First-principles data

We ran ωB97M-V/SMD//B3LYP-D4 on the second TS of NH3-promoted hydrolytic Si–N bond scission in aqueous Si(NH2)3-NHSiH3 (a molecular model of silicon nitride) (3 further explicit waters, etchant at 1 mol/L, associative path; at this point: Si-N breaks and H transfer) and found that its Wiberg bond order between the central Si and the leaving N is 0.46, its IAO charge on the central Si atom is 1.70 e and its leaving N atom charge (IAO) is -1.08 e.